{"formula": "amorphous In-Ga-Zn oxide (In:Ga:Zn = 2:2:1)", "case": "O atom (neighbours Ga at 1.88 Å (which has 4 O), Zn at 1.96 Å (4 O), In at 2.06 Å (6 O)), defect-free, quenched sample 4", "xc": "r²SCAN", "remark": "not checked against measurements; a learned potential made the glass", "initial-state O 1s binding-energy shift (relative to its element's mean in the defect-free film) [eV]": -0.79}
{"formula": "180° domain wall on (100) in polar orthorhombic (Pca21) HfO2", "case": "with the tetragonal pattern reversed and the polar layers shifted by half a cell", "xc": "r²SCAN+rVV10", "remark": "not checked against measurements", "wall energy [mJ/m²]": 882, "barrier for the whole wall to move one step (with oxygen staying in its cation tetrahedron) [mJ/m²]": 345.2, "field that removes the barrier for the whole wall to move at 0 K (with oxygen staying in its cation tetrahedron) [MV/cm]": 25, "change in polarization across the wall (with oxygen staying in its cation tetrahedron) [μC/cm²]": 108.0, "expansion across the wall [pm]": -12}
{"formula": "Si(100)-(2×1):H with H–Si–Si–H dimers", "case": "C atom (in CH3In; bonded to 3 H and In) of reacted InMe3 (split into CH3In (on Si) and 2 × CH3 (on Si)), coverage 0.85 per nm²", "xc": "PBEsol ΔSCF on r²SCAN+rVV10 geometries", "remark": "its lab check passed, but had no case like this; other products may be lower", "core-level C 1s binding energy (from the vacuum level of the adsorbate-free surface, calibrated to one measured line) [eV]": 288.37}
{"formula": "amorphous In-Ga-Zn oxide (In:Ga:Zn = 1:3:6)", "case": "O atom (bonded to 1 In, 1 Ga and 2 Zn; 3.00 Å from the defect) at an O vacancy holding two H (charge 0; as two H on metals; the missing O was bonded to 1 In, 1 Ga and 2 Zn; nearest metals Ga at 1.8 Å, Zn at 1.8 Å, Zn at 2.5 Å, In at 2.9 Å and Zn at 3.5 Å)", "xc": "LAK on r²SCAN geometries", "remark": "such values missed their lab check; a learned potential made the glass; includes a lasting rearrangement of the glass", "quadrupole coupling C_Q of ¹⁷O [MHz]": 2.32}
{"formula": "reaction Mo(N(CH3)2)* → Mo(CH3NCH2)* + H* on Si-terminated tetragonal MoSi2(112)", "xc": "RPBE//rev-vdW-DF2", "remark": "this method puts whole depositions too far uphill", "reaction energy (each species adsorbed separately) [eV]": -0.18}
{"formula": "amorphous oxide of In and Zn in the atomic ratio 1:5", "case": "O atom (bonded to 4 Zn; 3.81 Å from the defect) at an O vacancy (charge +2; the missing O was bonded to 4 Zn; nearest metals Zn at 2.0 Å, Zn at 2.4 Å, Zn at 2.4 Å, Zn at 2.5 Å and Zn at 3.2 Å)", "xc": "LAK on r²SCAN geometries", "remark": "such values missed their lab check; a learned potential made the glass; includes a lasting rearrangement of the glass", "quadrupole coupling C_Q of ¹⁷O [MHz]": 2.07}
{"formula": "ionizing collision of an electron with a free TiCl3(OSiH3) molecule producing TiCl2(OSiH3) + Cl⁺ + 2e", "xc": "CCSD(T)//ωB97X-D3(BJ)", "remark": "not checked against measurements; some of this molecule's thresholds have a large triples correction", "thermochemical threshold energy at 0 K [eV]": 16.97}
{"formula": "SrTiO3 perovskite with 2 Na on Sr sites and 1 oxygen vacancy per 4 f.u.", "case": "lowest arrangement found, stress-free, space group Cm, pseudocubic axes a ≤ b ≤ c, single domain at 0 K and fixed strain", "xc": "GGA-PBEsol", "remark": "the same calculation in r2SCAN+rVV10 missed its lab check; omits the quantum motion that keeps real SrTiO3 non-polar", "lowest principal static permittivity": 19.5, "middle principal static permittivity": 20.7, "highest principal static permittivity": 44.9}
{"formula": "InGaZnO4 in a low-density amorphous state at 5.24 g/cm³", "case": "O atom (bonded to 2 In, 1 Ga and 1 Zn; to 1 In, 1 Ga and 1 Zn without the defect; 3.39 Å from the defect) at interstitial H (charge -1; as a hydroxyl; nearest metals Zn at 2.4 Å, Zn at 2.4 Å, Ga at 2.6 Å, In at 2.9 Å and In at 3.5 Å)", "xc": "LAK on r²SCAN geometries", "remark": "such values missed their lab check; a learned potential made the glass; it may ionize in a larger cell; metals trap two of the electrons, and in HSE06 such forms are almost never as stable as charge +1; the sign means little, as η is near 1", "quadrupole coupling C_Q of ¹⁷O [MHz]": -2.28}
{"formula": "a shorted capacitor of tetragonal (P42/nmc) ZrO2 (100) between Si-ended CoSi2(001) electrodes", "case": "8 cation planes thick, clamped to the polar phase's lattice, pseudocubic indices, fourfold axis in the plane along the polar phase's long axis, fluorite-type CoSi2 strained to fit the film, abrupt single-domain model", "xc": "LDA on r²SCAN+rVV10 geometries", "remark": "the same calculation in HSE06 missed its lab check; the film's middle turned polar", "electron barrier (mean of both interfaces) [eV]": 1.21, "hole barrier (mean of both interfaces) [eV]": 2.56}
{"formula": "GaSb", "sg": "F-43m", "case": "Y on Ga's site at the coherent twin boundary on (111), a rotation twin, charge 0", "xc": "HSE06 on r²SCAN geometries", "remark": "not checked against measurements", "segregation energy (on the site nearest the fault plane, negative if bound) [eV]": -0.072, "segregation energy (on the lowest site near the fault, negative if bound) [eV]": -0.091}
{"formula": "amorphous Ga2O3", "case": "O atom (bonded to 3 Ga; 3.23 Å from the defect) at interstitial H (charge +1; as a hydroxyl; nearest metals Ga at 2.5 Å, Ga at 2.7 Å, Ga at 2.8 Å, Ga at 2.8 Å and Ga at 2.8 Å)", "xc": "r²SCAN", "remark": "such values missed their lab check; a learned potential made the glass", "quadrupole coupling C_Q of ¹⁷O [MHz]": 6.60, "field-gradient asymmetry η": 0.19}
{"formula": "reaction Ta(N(CH3)2)* → Ta(CH3NCH2)* + H* on Si-terminated TaSi2(10-12)", "xc": "harmonic transition-state theory on RPBE//rev-vdW-DF2", "remark": "the barrier may be too low, as DFT didn't follow the whole path", "log10 of the forward rate constant in s⁻¹ (200 °C)": 1.5, "log10 of the forward rate constant in s⁻¹ (300 °C)": 3.4, "log10 of the forward rate constant in s⁻¹ (400 °C)": 4.8, "log10 of the backward rate constant in s⁻¹ (300 °C, per site at unit coverages)": 6.4}
{"formula": "a 5-layer stack of InSe in AbbA CaaC AbbA CaaC AbbA stacking", "case": "sites lettered from the bottom, anions in capitals", "xc": "rev-vdW-DF2", "remark": "not checked against measurements", "lattice constant (fixed at the lone layer's) [Å]": 4.035, "interlayer binding energy (per interface) [meV/Å²]": 15.86, "electrostatic potential step (vacuum above minus below) [mV]": 0.0, "out-of-plane 2D polarization (positive upward) [pC/m]": 0.000}
{"formula": "TS2 (Si–N hydrolysis assisted by H3PO4, SiCN model cluster Si(CH3)(OH)2-NHSiH3, aqueous phase)", "case": "3 further explicit waters, etchant at 1 mol/L, associative path; at this point: Si-N breaks and H transfer", "xc": "ωB97M-V/SMD//B3LYP-D4", "Si-N Wiberg bond order (bond to the leaving group)": 0.21, "intrinsic atomic orbital charge on the central Si [e]": 1.77, "intrinsic atomic orbital charge on the leaving N [e]": -0.97}
{"formula": "amorphous oxide of In and Zn in the atomic ratio 2:1", "case": "O atom (bonded to 1 In and 3 Zn; 2.93 Å from the defect) at an O vacancy holding two H (charge 0; as two H on metals; the missing O was bonded to 2 In and 2 Zn; nearest metals In at 2.1 Å, Zn at 2.2 Å, Zn at 2.3 Å, In at 2.3 Å and Zn at 3.3 Å)", "xc": "LAK on r²SCAN geometries", "remark": "such values missed their lab check; a learned potential made the glass", "quadrupole coupling C_Q of ¹⁷O [MHz]": -1.53}
{"formula": "clean Ru(0001)", "case": "reaction Ru(tmm)(CO)3 → C7H5O3Ru* + H* (by C-H scission; Ru(tmm)(CO)3 = tricarbonyl(trimethylenemethane)ruthenium) at a full inhibitor layer of thiophene (bound by thiophene → C4H4S*; 2.5 per nm²), less one molecule per cell,, 1.57 nm² cell", "xc": "r²SCAN+rVV10", "remark": "not checked against measurements", "reaction energy (from the separated reactants to the adsorbed products) [eV]": -2.26}
{"formula": "gaseous ZnH(NEtMe)", "case": "name: (ethylmethylamido)hydridozinc", "xc": "B2GP-PLYP-D3(BJ)//ωB97X-D3(BJ)", "remark": "not checked against measurements; the ion is at best metastable", "adiabatic electron affinity [eV]": -0.35, "anion vertical detachment energy [eV]": 0.50}
{"formula": "freestanding (101)-oriented ZrO2 thin film 8 cation layers thick, cut from the ferroelectric orthorhombic Pca2_1 phase", "case": "polar axis c, with 3 HF taken up on each face per 37 Å² cell", "xc": "LDA on r²SCAN+rVV10 geometries", "remark": "not checked against measurements; it may have no barrier to the lower form; sensitive to the arrangement of H; only metastable", "vacuum level at the polarization's positive face minus that at its negative face [eV]": -2.04}
{"formula": "the gas-phase dissociative ionization e⁻ + GaH2(NHMe) → GaH2⁺ + NHMe + 2 e⁻", "xc": "B2GP-PLYP-D3(BJ)//ωB97X-D3(BJ)", "remark": "not checked against measurements", "thermochemical threshold energy at 0 K [eV]": 10.69}
{"formula": "amorphous SiO2 surface with OH at an areal density of 4.1 nm⁻²", "case": "C atom (bonded to 2 H, N and C; C-N 1.50 Å, C-C 1.52 Å) of intact adsorbed Hf(NEtMe)4, coverage 0.69 per nm²", "xc": "HSE06 ΔSCF on r²SCAN+rVV10 geometries", "remark": "not checked against measurements; one small patch, and a learned potential made the glass; the surface is metastable, as it has a lower form; at best metastable, as a reacted form is lower", "core-level C 1s binding-energy shift (relative to C bonded to 2 H, N and C in gaseous Hf(NEtMe)4) [eV]": 0.67}
{"formula": "first intermediate in the aqueous cleavage of the Si-O bond of Si(OSiH3)3-OSiH3 (a cluster model of SiO2) by water", "case": "3 further explicit waters, in pure water, associative path; at this point: adduct", "xc": "ωB97M-V/SMD//B3LYP-D4", "Si-O Wiberg bond order (bond to the leaving group)": 0.57, "intrinsic atomic orbital charge on the central Si [e]": 1.87, "intrinsic atomic orbital charge on the leaving O [e]": -1.02}
{"formula": "Mo(N(CH3)2)* → Mo* + N(CH3)2* on Mo(111)", "xc": "harmonic transition-state theory on rev-vdW-DF2", "remark": "this method missed its lab check on barriers", "log10 of the forward rate constant in s⁻¹ (200 °C)": 1.9, "log10 of the forward rate constant in s⁻¹ (300 °C)": 3.9, "log10 of the forward rate constant in s⁻¹ (400 °C)": 5.2, "log10 of the backward rate constant in s⁻¹ (300 °C, per site at unit coverages)": 5.5}
{"formula": "bare TiN(100)", "case": "reaction SiMe3(OMe) → C4H11OSi* + H* (by C-H scission, with the H going to the surface's N; SiMe3(OMe) = methoxytrimethylsilane), 1.16 nm² cell, gas at 10 Pa", "xc": "transition-state theory on rev-vdW-DF2//r²SCAN+rVV10", "remark": "this method missed its lab check on sticking probabilities; the product can fall back, so it assumes a further step that takes 1 s; with estimated vibrations", "log10 of the net rate per site in s⁻¹, ignoring competing reactions (150 °C)": -15.1, "log10 of the net rate per site in s⁻¹, ignoring competing reactions (250 °C)": -15.0, "log10 of the net rate per site in s⁻¹, ignoring competing reactions (350 °C)": -14.9, "log10 of the net rate per site in s⁻¹, ignoring competing reactions (450 °C)": -14.9}